According to r2SCAN+rVV10 with HSE06 band edges, P4/nmm Ba2OTe(001) on P3221 SiO2(10-11), fit 2 has a valence-band edge of Ba2OTe above that of SiO2 of 2.91 eV and a conduction-band edge of Ba2OTe above that of SiO2 of -2.54 eV. According to r2SCAN+rVV10, Pm-3m YPd3(111) on P63/mmc WS2(0001) (remark: this method failed a lab check: work of separation) has an ideal work of separation (W_sep) of 1.12 J m-2. At the a dielectric-dependent hybrid+SOC level, the SrZrO3/La0.5Bi0.5In0.25Lu0.75O3 interface, pseudomorphic on SrZrO3(001) shows a valence-band edge of SrZrO3 above that of La0.5Bi0.5In0.25Lu0.75O3 of -1.10 eV, a theoretical band gap Eg of SrZrO3 of 5.93 eV and a theoretical band gap Eg of La0.5Bi0.5In0.25Lu0.75O3 of 4.02 eV. According to r2SCAN+rVV10, I222 Ag2BaSnS4(001) deposited on Fd-3m Y2Ti2O7(100) has an ideal work of separation (W_sep) of 0.938 J m-2, a shortest interatomic distance across the interface of 2.38 Å and an interface dipole potential of 0.331 eV. At the r2SCAN+rVV10 level, I4/mcm CuAl2(101) deposited on Cmcm HfGe2(001) shows an ideal work of separation (W_sep) of 1.94 J m-2, a shortest interatomic distance across the interface of 2.37 Å and a work function difference (CuAl2 minus HfGe2) of 0.386 eV. At the r2SCAN+rVV10 level, P63/mmc Dy(0001) deposited on P6/mmm TaB2(10-11), coincidence cell 3 shows an ideal work of separation (W_sep) of 3.22 J m-2, a shortest interatomic distance across the interface of 2.55 Å and a work function difference (Dy minus TaB2) of -1.19 eV. At the r2SCAN+rVV10 with HSE06 band edges level, a film of Fm-3m MgS(100) on P63mc AlN(11-20) shows a valence-band edge of MgS above that of AlN of 0.341 eV and a conduction-band edge of MgS above that of AlN of -1.47 eV. At the DFT-r2SCAN level, the Si(111)–BaGe interface shows an interfacial energy γ of 0.475 J m-2. At the r2SCAN+rVV10 level, Cm B4C(010) on P2/c YTaO4(010) shows an ideal work of separation (W_sep) of 1.69 J m-2, a shortest interatomic distance across the interface of 1.42 Å and an interface dipole potential of -0.0513 eV. According to r2SCAN+rVV10, Fm-3m Ag(111) deposited on Pbcn CaNb2O6(100) has a shortest interatomic distance across the interface of 2.94 Å and an interface dipole potential of 1.91 eV. At the r2SCAN+rVV10 with HSE06 band edges level, a film of P63/mmc WS2(0001) on P63/mmc MoSe2(0001), coincidence cell 2 shows a valence-band edge of WS2 above that of MoSe2 of -0.267 eV and a conduction-band edge of WS2 above that of MoSe2 of -0.165 eV. At the r2SCAN+rVV10 level, the interface between TiN(001) and Ta-ended Ta2N(10−11) (ε-Fe2N structure) shows a separation work of 2.87 J m-2, a min(W_sep, 2γ_metal) of 2.87 J m-2, a Young–Dupré contact angle of 52.5 degrees and an interfacial separation of 1.81 Å. At the r2SCAN+rVV10 level, P63/mmc Hf(10-11) deposited on P213 RhSi(111), coincidence cell 3 shows an ideal work of separation (W_sep) of 4.94 J m-2, a shortest interatomic distance across the interface of 2.55 Å and a work function difference (Hf minus RhSi) of -0.661 eV. At the DFT-r2SCAN level, CaPd on amorphous HfO2 (remark: a learned potential made the glass) shows a metal work function after separation from the dielectric of 2.69 eV and an unrelaxed work of separation of 2.48 J m-2. According to r2SCAN+rVV10 with HSE06 band edges, the interface between Os(0001) and Ca-ended CaTiO3(010) (orthorhombic perovskite structure) has a ΦBn of 1.66 eV. At the r2SCAN+rVV10 with HSE06 band edges level, the interface between Tl(0001) and ZrO2(101) (tetragonal zirconia structure) shows a ΦBn of 1.11 eV.